Task: estimate the PBEsol result for the (001) surface of lithium gallium oxide (LiGaO2) (I41/amd, No. 141) (slab thickness = 6.4 Å).
Answer: mean distance to the nearest neighbour 1.979 Å, distance between the film's outermost nuclei 4.700 Å and shortest distance between two atoms 1.918 Å

Q: What does LDA give for the (010) surface of InSb (Pmmn) (17.5 Å film)?
A: The mean distance to the nearest neighbour is 2.962 Å, the distance between the film's outermost nuclei is 14.91 Å and the shortest distance between two atoms is 2.943 Å.

Task: estimate the PBEsol result for the (100) surface of δ-dinickel silicide (slab thickness = 7.4 Å).
Answer: mean distance to the nearest neighbour 2.286 Å, distance between the film's outermost nuclei 6.523 Å and shortest distance between two atoms 2.244 Å

Task: estimate the PBEsol result for the (110) surface of chalcopyrite silver aluminium sulfide (slab thickness = 8.0 Å).
Answer: mean distance to the nearest neighbour 2.278 Å, distance between the film's outermost nuclei 6.997 Å and shortest distance between two atoms 2.160 Å

Q: What does PBE give for a film, in (110) orientation, of AlNi (ca. 10 Å thick, outermost aluminum exchanged for titanium)?
A: The mean distance to the nearest neighbour is 2.478 Å, the height between the outermost atoms is 8.553 Å and the distance from a replaced site to the nearest atom of the rest of the film is 2.523 Å.

Q: What does PBEsol give for the (100) surface of alpha-PbO2-type GeO2 (Pbcn) (4.3 Å film)?
A: The mean distance to the nearest neighbour is 1.791 Å, the distance between the film's outermost nuclei is 4.182 Å and the shortest distance between two atoms is 1.766 Å.

Q: What does PBE give for the (100) surface of CaPd2As2 (I4/mmm) (4.4 Å film)?
A: The mean distance to the nearest neighbour is 2.547 Å, the distance between the film's outermost nuclei is 2.621 Å and the shortest distance between two atoms is 2.468 Å.

Q: What does PBEsol give for the (010) surface of PtPdGeSi (P21/m, No. 11) (slab thickness = 5.4 Å)?
A: The mean distance to the nearest neighbour is 2.411 Å, the distance between the film's outermost nuclei is 3.687 Å and the shortest distance between two atoms is 2.380 Å.

Task: estimate the PBE result for the (100) surface of RuPdNiSi6 (I4mm) (3.9 Å film).
Answer: mean distance to the nearest neighbour 2.361 Å, distance between the film's outermost nuclei 3.248 Å and shortest distance between two atoms 2.254 Å

Q: What does PBE give for the (11-20) surface of moncheite (platinum ditelluride) (slab thickness = 10.1 Å)?
A: The mean distance to the nearest neighbour is 2.633 Å, the distance between the film's outermost nuclei is 8.198 Å and the shortest distance between two atoms is 2.603 Å.

Task: estimate the PBEsol result for the (11-20) surface of GaAlNP (P3m1, No. 156) (slab thickness = 7.0 Å).
Answer: mean distance to the nearest neighbour 1.973 Å, distance between the film's outermost nuclei 6.346 Å and shortest distance between two atoms 1.802 Å

Task: estimate the PBE+D3(BJ) result for a two-dimensional structure of PtSiSe2TeS (Cm, No. 8) (2 layers thick).
Answer: mean distance to the nearest neighbour 2.435 Å, height between the outermost atoms 8.533 Å and mean spacing of the layers 5.613 Å

Q: What does PBEsol give for the (11-20) surface of Cd2Zn3S3Te2 (R3m, No. 160) (slab thickness = 6.1 Å)?
A: The mean distance to the nearest neighbour is 2.388 Å, the distance between the film's outermost nuclei is 5.012 Å and the shortest distance between two atoms is 2.243 Å.

Task: estimate the PBE result for the (100) surface of Co2Cu (I4/mmm) (3.8 Å film).
Answer: mean distance to the nearest neighbour 2.350 Å, distance between the film's outermost nuclei 2.765 Å and shortest distance between two atoms 2.220 Å

Q: What does PBE+D3(BJ) give for a two-dimensional structure of SnPtS4 (P2/m, No. 10) (2 layers thick)?
A: The mean distance to the nearest neighbour is 2.427 Å, the height between the outermost atoms is 8.173 Å and the mean spacing of the layers is 5.354 Å.

Task: estimate the PBEsol result for the (100) surface of Mg3Zn2HgO6 (C2) (14.7 Å film).
Answer: mean distance to the nearest neighbour 1.964 Å, distance between the film's outermost nuclei 13.65 Å and shortest distance between two atoms 1.852 Å

Task: estimate the PBE result for the (11-20) surface of GaAl2AsSb2 (P3m1) (4.3 Å film).
Answer: mean distance to the nearest neighbour 2.536 Å, distance between the film's outermost nuclei 2.916 Å and shortest distance between two atoms 2.421 Å

Task: estimate the PBEsol result for the (001) surface of sodium tetrathiostannate (Na4SnS4) (P-421c, No. 114) (slab thickness = 3.5 Å).
Answer: mean distance to the nearest neighbour 2.563 Å, distance between the film's outermost nuclei 2.200 Å and shortest distance between two atoms 2.439 Å

Task: estimate the r²SCAN result for the (110) surface of zinc-blende scandium mononitride (slab thickness = 6.8 Å).
Answer: mean distance to the nearest neighbour 2.035 Å, distance between the film's outermost nuclei 5.003 Å and shortest distance between two atoms 2.014 Å

Task: estimate the PBE result for the (11-20) surface of SnP (P-3m1) (8.3 Å film).
Answer: mean distance to the nearest neighbour 2.409 Å, distance between the film's outermost nuclei 6.583 Å and shortest distance between two atoms 2.199 Å

Q: What does PBEsol give for the (110) surface of TiPdSi (F-43m, No. 216) (slab thickness = 8.2 Å)?
A: The mean distance to the nearest neighbour is 2.449 Å, the distance between the film's outermost nuclei is 6.127 Å and the shortest distance between two atoms is 2.409 Å.

Q: What does PBEsol give for the (010) surface of CoFe (Imma, No. 74) (slab thickness = 4.0 Å)?
A: The mean distance to the nearest neighbour is 2.327 Å, the distance between the film's outermost nuclei is 2.060 Å and the shortest distance between two atoms is 2.327 Å.

Q: What does PBEsol give for the (11-20) surface of Ni2PAs (P-6m2, No. 187) (slab thickness = 3.5 Å)?
A: The mean distance to the nearest neighbour is 2.216 Å, the distance between the film's outermost nuclei is 2.445 Å and the shortest distance between two atoms is 2.185 Å.

Q: What does r²SCAN give for the (11-20) surface of TaMoC2 (P-6m2) (8.9 Å film)?
A: The mean distance to the nearest neighbour is 2.119 Å, the distance between the film's outermost nuclei is 7.292 Å and the shortest distance between two atoms is 1.992 Å.